{"formula": "3C-SiC", "sg": "F-43m", "case": "Fe on C's site, charge +1, 1 unpaired electron, Fe relaxed off the site, like an interstitial beside a vacancy, no free-carrier scattering, 1e20 defects/cm³", "xc": "HSE06 (partly with r²SCAN force constants) + T-matrix and Boltzmann transport", "remark": "the same calculation in r2SCAN missed its lab check on dopants that give free carriers; the defect's scattering is probably a little low; leaves out scattering by the defect's spin or reorientation; may not be converged in the phonon mesh; from a small supercell, whose images affect the defect strongly", "phonon thermal conductivity at 300 K with mean free paths limited to 20 nm by boundary scattering [W m-1 K-1]": 27.0, "phonon thermal conductivity at 300 K with mean free paths limited to 100 nm by boundary scattering [W m-1 K-1]": 51.5, "phonon thermal conductivity at 300 K with mean free paths limited to 1000 nm by boundary scattering [W m-1 K-1]": 76.9}
{"formula": "polar orthorhombic (Pca21) Hf0.5Zr0.5O2", "case": "+2% biaxially strained (001) film, disorder represented by a single Hf16Zr16O64 SQS, concerted polarization flip via Pbcm as the oxygens pass between cations from one side of their plane to the other", "xc": "HSE06 on r²SCAN+rVV10 geometries", "remark": "not checked against measurements", "polarization reversal barrier [meV per formula unit]": 193.9}
{"formula": "bare W(110) versus amorphous HfO2 with 6.7 OH per nm²", "case": "initial uptake of tetrakis(dimethylamido)hafnium after the inhibitor C6H6 (100 Pa; a layer with a one-molecule gap in each cell wherever it stays), precursor at 10 Pa", "xc": "transition-state theory on rev-vdW-DF2//r²SCAN+rVV10 (no better than guessing on published processes)", "remark": "this method missed its lab check on sticking probabilities; first steps on ideal surfaces, not a film's selectivity; one patch of a glass that a learned potential made; this approach missed its lab check on selectivity; uptake on W(110) is rough", "log10 of the uptake rate ratio of W(110) to HfO2 at 150 °C": -4.9, "log10 of the uptake rate ratio of W(110) to HfO2 at 250 °C": -6.0, "log10 of the uptake rate ratio of W(110) to HfO2 at 350 °C": -6.6}
{"formula": "Al(110) surface carrying 8.9 adsorbed chlorine atoms per nm², with no termination before adsorption", "case": "reaction 1/2 Cl2(g) → Cl(surface), surface area of 0.90 nm² per cell", "xc": "RPBE//r²SCAN+rVV10", "remark": "r2SCAN+rVV10 missed its lab check; a rebuilt layer, which a real surface needn't reach", "average reaction energy from zero to this coverage [eV]": -2.01, "average ΔE of reaction over the coverage range from 6.7 per nm² to the present coverage [eV]": -2.02}